Simulation summary

r²SCAN+rVV10//rev-vdW-DF2 run on the reaction Ti(CH3CH(CH2)CH3)Cl3* → Ti(CH3C(CH2)CH3)Cl3* + H* on Al-terminated γ-TiAl(110) (remark: this method puts whole depositions too far uphill; the slab's lower magnetic state isn't used) finished: reaction energy at infinite separation of the adsorbed species = 0.20 eV
r²SCAN+rVV10 run on amorphous Ta₂O₅ with 4.7 OH per 100 Å² of surface, reaction MoCl5 → MoCl4* + Cl* (with one of the surface's O pulled off it and onto the Mo in the product's settled form), 1.27 nm² cell (remark: not checked against measurements; one patch of a glass that a learned potential made; other bonds change too; the slab has a lower form) finished: energy of the adsorbed products relative to the separated reactants, with surface annealing = -2.68 eV
r²SCAN+rVV10//rev-vdW-DF2 run on surface step SiF₂I(ads) → SiF₂(ads) + I(ads) on CsCl-structured RuSi(110) with mixed Ru/Si termination (remark: not checked against measurements) finished: reaction energy at infinite separation of the adsorbed species = -0.09 eV
optB88-vdW//rev-vdW-DF2 run on the reaction Ru(PhEt)* + O* → Ru(cyclo[C(CH2CH2)CHCHCHCHCH])* + OH* on Ru(10-15), PhEt: ethylbenzene (remark: this method puts whole depositions too far uphill) finished: reaction energy at infinite separation of the adsorbed species = 0.02 eV
optB88-vdW//rev-vdW-DF2 run on dissociation of adsorbed PF₂ into adsorbed PF and F on Co(0001) (remark: not checked against measurements) finished: reaction energy at infinite separation of the adsorbed species = -0.10 eV
r²SCAN+rVV10//rev-vdW-DF2 run on Si₂H₆* dissociation into SiH₃SiH₂* and H* on the Si-terminated C49-TiSi₂(021) surface (a < c < b) (remark: not checked against measurements) finished: reaction energy at infinite separation of the adsorbed species = -1.38 eV
RPBE//rev-vdW-DF2 run on dissociation of adsorbed CH₂CH(C)O into adsorbed CHCH(C)O and H on Rh(211) (remark: not checked against measurements) finished: reaction energy at infinite separation of the adsorbed species = 0.36 eV
rev-vdW-DF2//r²SCAN+rVV10 run on bare TiN(100) slab, reaction Zr(NMe2)4 → C8H23N4Zr* + H* (by C-H scission, on the surface's metal atoms; Zr(NMe2)4 = tetrakis(dimethylamido)zirconium) at a full inhibitor layer of aniline (bound by aniline → C6H6N* + ½ H2; 4.5 per nm²), 1.78 nm² cell (remark: not checked against measurements) finished: energy change of reaction from isolated reactants to adsorbed products = 1.86 eV
rev-vdW-DF2 run on transfer of one nitrogen atom from adsorbed MoONCl to the Mo/N-terminated β-Mo₂N(001) surface to leave adsorbed MoOCl (remark: this method puts whole depositions too far uphill) finished: reaction energy at infinite separation of the adsorbed species = -0.32 eV
optB88-vdW//rev-vdW-DF2 run on loss of one H atom from adsorbed C₂H₅ to the surface, forming CH₃CH* and H*, on Al-terminated Al₃Ti(110) (remark: not checked against measurements) finished: reaction energy at infinite separation of the adsorbed species = 0.26 eV
optB88-vdW//r²SCAN+rVV10 run on amorphous SiO₂ with 4.1 OH per 100 Å² of surface, reaction O-H* + Ru(EtCp)2 → O-Ru(EtCp)* + EtCpH (Ru(EtCp)2 = bis(ethylcyclopentadienyl)ruthenium) at a full inhibitor layer of butanoic acid (bound by nPrCOOH + OH* → C4H7O2* + H2O; 3.4 per nm²), less one molecule per cell,, 1.45 nm² cell (remark: not checked against measurements; one patch of a glass that a learned potential made; the slab has a lower form) finished: energy change of reaction from isolated reactants to adsorbed products = -0.04 eV
r²SCAN+rVV10 run on hydrogen-passivated (2×1) reconstruction of the silicon (001) surface, outside the reaction site, reaction BCl3(g) → BCl2* + Cl* (dissociative adsorption) at the two atoms of one dimer (bare Ge and bare Ge), 2.36 nm² cell (remark: not checked against measurements) finished: E(product) − E(separated reactants) = -1.63 eV
rev-vdW-DF2 run on the reaction CCHCHCHCHCC* → CCCHCHCHCC* + H* on Mo(110) (remark: not checked against measurements) finished: reaction energy at infinite separation of the adsorbed species = -0.21 eV
rev-vdW-DF2 on r²SCAN+rVV10 geometries run on amorphous organosilicate dielectric (SiCOH) averaging 0.67 methyl groups per silicon atom (simulated as Si₂₇C₁₈O₄₅H₅₄), reaction Si-CH3 + H2 → Si-H + CH4 of one molecule with one Si-CH3 bond, at one 1.84 Å bond picked as typical, with the attacked Si bonded to 3 O and 1 C, and the leaving C to 3 H and 1 Si at angles of 110°, 110° and 111° to the bond (remark: the same calculation in r2SCAN+rVV10 missed its lab check on reaction energies; the glass is a bond-switching model) finished: energy of reaction (referenced to the free gas and pristine glass, with the byproduct desorbed to the gas phase, negative when favorable) = 0.02 eV
optB88-vdW//rev-vdW-DF2 run on the reaction SiH2CH3* → CH3* + SiH2* on Sc/Si-terminated ScSi(010) (axes c < a < b) (remark: not checked against measurements; the program warned about an electronic state) finished: reaction energy at infinite separation of the adsorbed species = 0.09 eV
r²SCAN+rVV10//rev-vdW-DF2 run on the reaction SiClOCH(CH2N(CH3)2)(CH3)* → dmap* + SiCl* on Ni-terminated δ-Ni2Si(100) (axes b < a < c), dmap: 1-dimethylamino-2-propoxide (remark: not checked against measurements) finished: reaction energy at infinite separation of the adsorbed species = 0.45 eV
rev-vdW-DF2//r²SCAN+rVV10 run on a-WO₃ surface (4.1 OH nm⁻²) representing the native oxide of tungsten, reaction O-H* + Ru(tmm)(CO)3 → O-Ru(CO)3(tmm·H)* (Ru(tmm)(CO)3 = tricarbonyl(trimethylenemethane)ruthenium) at a full inhibitor layer of (dimethylamino)trimethylsilane (bound by SiMe3(NMe2) + H* → SiC3H9* + C2H7N; 2.7 per nm²), 1.46 nm² cell (remark: not checked against measurements; one patch of a glass that a learned potential made) finished: energy change of reaction from isolated reactants to adsorbed products = 2.48 eV
rev-vdW-DF2 run on dissociation of adsorbed OC(O)CC(O)CFO into adsorbed OC(O)CC(O)CO and F on Cu(111) (remark: not checked against measurements) finished: reaction energy at infinite separation of the adsorbed species = 0.56 eV
RPBE//rev-vdW-DF2 run on dissociation of adsorbed CFO into adsorbed CO and F on Ir(111) (remark: not checked against measurements) finished: reaction energy at infinite separation of the adsorbed species = -0.81 eV
optB88-vdW//rev-vdW-DF2 run on C₂H₂(ads) → CHC(ads) + H(ads) on Si-terminated RhSi(011) (MnP type, axes b < a < c) (remark: not checked against measurements) finished: reaction energy at infinite separation of the adsorbed species = 0.74 eV
RPBE//rev-vdW-DF2 run on reaction Cu(acac)* → Cu* + acac* on Al-terminated θ-CuAl2(001), acac: acetylacetonate (remark: this method puts whole depositions too far uphill; the surface itself rearranges) finished: reaction energy at infinite separation of the adsorbed species = -0.21 eV
r²SCAN+rVV10 run on Si(001)-(2×1):H with non-rebonded SB steps, reaction SiH3(g) + H* → SiH4(g) (abstraction by a radical) at a surface Si atom at a step's edge, 4.73 nm² cell (remark: not checked against measurements) finished: ΔE_rxn from the separated reactants to the separated products = -0.52 eV, reaction energy from separated reactants to adsorbed products, before desorption = -0.73 eV, desorption energy of the volatile product = 0.21 eV
optB88-vdW//r²SCAN+rVV10 run on bare (110) face of tungsten, reaction Hf(OiPr)4 → C12H27HfO4* + H* (by C-H scission; Hf(OiPr)4 = tetraisopropoxohafnium) at a full inhibitor layer of butanethiol (bound by BuSH → C4H9* + S* + ½ H2; 2.7 per nm²), 1.48 nm² cell (remark: not checked against measurements) finished: energy change of reaction from isolated reactants to adsorbed products = -1.15 eV
r²SCAN+rVV10//rev-vdW-DF2 run on the reaction Rh(CH2CHCH2)2* → Rh(CH2CHCH2)(CH2CHCH)* + H* on Al/Rh-terminated RhAl(110) (remark: this method puts whole depositions too far uphill) finished: reaction energy at infinite separation of the adsorbed species = -0.50 eV
optB88-vdW//rev-vdW-DF2 run on elementary step SiCl₃I* → SiCl₃* + I* at the Ni/Si-terminated (111) surface of NiSi (remark: not checked against measurements) finished: reaction energy at infinite separation of the adsorbed species = -1.65 eV
r²SCAN+rVV10//rev-vdW-DF2 run on Al(CH₃CH(CH₂)CH₃)(Me-amd)* → Al(Me-amd)* + CH₃CH(CH₂)CH₃* on the Al/Ni-terminated NiAl(110) surface, Me-amd: N,N'-dimethylacetamidinate (remark: this method puts whole depositions too far uphill) finished: reaction energy at infinite separation of the adsorbed species = 0.56 eV
rev-vdW-DF2//r²SCAN+rVV10 run on amorphous Al2O3 with 7.2 OH per nm², reaction O-H* + MoO2Cl2 → O-MoO2Cl* + HCl at a full inhibitor layer of butylamine (bound by BuNH2 + OH* → C4H10N* + H2O; 3.6 per nm²), 1.11 nm² cell (remark: not checked against measurements; one patch of a glass that a learned potential made; the slab has a lower form) finished: energy change of reaction from isolated reactants to adsorbed products = -0.22 eV
RPBE//rev-vdW-DF2 run on the reaction Al(N(CH3)2)* → Al* + N(CH3)2* on Al/Sc-terminated Al3Sc(111) (remark: this method puts whole depositions too far uphill) finished: reaction energy at infinite separation of the adsorbed species = 0.49 eV
rev-vdW-DF2//r²SCAN+rVV10 run on H-terminated Si(001)-(2×1) apart from the reaction site, with one As atom in the nearest equivalent top-layer site not bonded to the reaction site, reaction Cl* + H* → HCl(g) (recombinative desorption) at the two atoms of one dimer (Si-Cl and Si-H), no H on As, 2.36 nm² cell (remark: not checked against measurements) finished: reaction energy to the separated products = 2.80 eV, surface reaction energy excluding product desorption = 2.49 eV, desorption energy of the volatile product = 0.31 eV
RPBE//rev-vdW-DF2 run on *Ta(NH₂)Cl₄ → *Ta(HCl)(NH)Cl₃ on ε-TaN(10-11) (N-terminated) (remark: this method puts whole depositions too far uphill; a bond is so stretched that an adsorbate may be little more than its pieces) finished: reaction energy at infinite separation of the adsorbed species = 1.05 eV
PBE0-D3(BJ) on r²SCAN+rVV10 geometries run on amorphous BN with sp² bonding, reaction B-N + H2 → B-H + H-N of one molecule with one B-N bond, at one 1.45 Å bond picked as typical, with the attacked B bonded to 3 N, and the leaving N to 3 B at angles of 116° and 130° to the bond (remark: the same calculation in r2SCAN+rVV10 missed its lab check on reaction energies; the glass is a bond-switching model; the attacked bond doesn't fully break) finished: energy change on reaction, starting from the free gas and the gas-free glass (negative when favoured) = 0.00 eV
rev-vdW-DF2 run on the reaction CH3C(CH2)NCCH* → CH3C(CH)NCCH* + H* on Co/Si-terminated CoSi(100) (remark: not checked against measurements) finished: reaction energy at infinite separation of the adsorbed species = 0.15 eV